Computed values

Within r2SCAN+rVV10, Cu3ZnTi24Se48I (Pm) is found to have an energy of formation of -1.20 eV per atom.